Calculated properties

HSE06 gives Ba3Li2Zn (space group P4/mmm) a DOS near E_F (about ±0.2 eV) of 1.059 states/eV per atom, an arithmetic mean of the Voigt and Reuss shear moduli of 8.40 GPa, a polycrystalline Young's modulus (Hill) of 20.51 GPa, an elastic stiffness c11 of 22.95 GPa, an elastic stiffness c12 of 7.69 GPa and an elastic stiffness c13 of 7.95 GPa.